Calculated properties

| crystal | symmetry | system | method | remark | result |
|---|---|---|---|---|---|
| indium gallium zinc oxide | R3m | Sc replacing Ga (ScGa), ordered structural model, uncharged defect, orientation-averaged | HSE06 (partly with r2SCAN force constants) + T-matrix and Boltzmann transport | the same calculation in r2SCAN missed its lab check; the real, disordered material conducts heat much less well | lattice thermal conductivity at 300 K (1e17 defects/cm³) 25.4 W/(m K); lattice thermal conductivity at 300 K (1e18 defects/cm³) 25.4 W/(m K); lattice thermal conductivity at 300 K (1e19 defects/cm³) 25.3 W/(m K); lattice thermal conductivity at 300 K (1e20 defects/cm³) 24.9 W/(m K); lattice thermal conductivity at 300 K (1e21 defects/cm³) 21.6 W/(m K) |
| (2×1) Si(001) with H termination everywhere else | - | band of the rock of SiH3 bonded to Ge (2 modes per cell) at the reacting site after the step SiH4(g) → SiH3* + H* (at the two atoms of one dimer (bare Si and bare Ge)), slab model with a cell area of 2.4 nm² | PBEsol | the product may have lower forms | harmonic wavenumber (intensity-weighted mean) 479 cm-1 |
| amorphous HfO2 with 6.7 OH groups/nm² | - | Cl atom (in Cl3Hf; bonded to Hf; one of 2 alike) of the adsorbed product of the step O-H* + HfCl4 → O-HfCl3* + HCl, adsorbed at a surface density of 0.84 × 10¹⁴ per cm² | r2SCAN ΔSCF on r2SCAN+rVV10 geometries | not checked against measurements; one small patch, and a learned potential made the glass; the product may have lower forms | core-level Cl 2p3/2 binding-energy shift (relative to Cl bonded to Hf in gaseous HfCl4) -3.00 eV; initial-state part of the Cl 2p3/2 shift (relative to Cl bonded to Hf in gaseous HfCl4) -2.15 eV; final-state (screening) part of the Cl 2p3/2 shift (relative to Cl bonded to Hf in gaseous HfCl4) -0.85 eV |
| amorphous In-Ga-Zn oxide (In:Ga:Zn = 2:1:1) | - | 12 O atoms (those within 4 Å of the defect) at an O vacancy (charge +2; the missing O was bonded to 2 In and 1 Ga; nearest metals In at 2.2 Å, Ga at 2.7 Å, Zn at 2.7 Å, In at 2.7 Å and Zn at 3.0 Å) | r2SCAN | not checked against measurements; a learned potential made the glass; without the cell's charged background, about 0.2 eV higher per unit of positive charge | mean initial-state O 1s binding-energy shift (relative to the same atoms without the defect) 0.26 eV |
| bare Ru(0001) surface | - | RuO4 adsorbed on a full inhibitor layer of hexanethiol (bound by HexSH → C6H13S* + ½ H2; 5.7 per nm²), 1.57 nm² periodic slab model | r2SCAN+rVV10 | the adsorbed precursor is ionized, so this holds only at about one per cell | shortest distance from the molecule's O to an inhibitor's H 2.40 Å; height of the precursor's Ru above the undisturbed layer's top heavy atom 1.8 Å; net Bader charge of the adsorbed molecule -0.49 e |
| GaN (wurtzite), Fe content 25% of cation sites | - | zero stress, one Ga36Fe12N48 special quasirandom structure (SQS), single-domain | HSE06 | not checked against measurements; an electronic state is unsure | elastic constant C11 336 GPa; elastic constant C12 138 GPa; elastic constant C13 112 GPa; elastic constant C33 356 GPa; elastic constant C44 88 GPa |
| low-cristobalite SiO2(101) covered with NH2 at an areal density of 4.9 nm⁻² | - | surface N atom (bonded to 2 H and Si, and to Hf of the adsorbate; 0.1 Å below the adsorbate-free surface's top heavy atom; one of 2 alike) beside the adsorbed product of the step N-H* + HfCl4 → N-HfCl3* + HCl, adsorbed at a surface density of 0.61 × 10¹⁴ per cm² | r2SCAN on r2SCAN+rVV10 geometries | one of several forms of this termination; the surface is metastable, as it has a lower form; the product may have lower forms | Bader charge of N (ground state) -1.65 e; Bader charge of N (with the core hole, counting its charge) -1.44 e; range of the initial-state N 1s shifts over the like atoms (highest less lowest) 0.10 eV |
| β-Si3N4(0001) with 6.0 NH2 and 6.0 NH per nm² | - | band of the antisymmetric N-H stretch of hydrogen-bonded NH2 bonded to Hf and Si (one mode per cell) at the reacting site after the step N-H* + Hf(OMe)4 → N-Hf(OMe)3* + MeOH, 1.5 nm² cell | r2SCAN+rVV10 | such values missed their lab check in r2SCAN+rVV10; the product may have lower forms; rough for a hydrogen-bonded group | anharmonic wavenumber (Morse estimate) 3340 cm-1 |